Crystal; Functional; Acceptor level [eV]
Cu2O:K ([K] = 10^18.5 cm⁻³, growth temperature 1100 °C, anion share 1); r²SCAN; 0.145
GaAs, doped with 10^19.91 cm⁻³ Zn, grown at 900 °C with anion share 0.6 and 10^−3 bar of hydrogen, annealed at 350 °C; HSE (33% exact exchange) with Kumagai-Oba correction; 0.0236
gallium-doped germanium with a dopant concentration of 10^20.35 cm⁻³, grown at 900 °C under a hydrogen partial pressure of 10^−2.5 bar; HSE (25% exact exchange in Si, 33% in Ge); 0.00983
ZnSe:N ([N] = 10^15.87 cm⁻³, growth temperature 1000 °C, anion share 0.45); HSE (33% exact exchange); 0.0820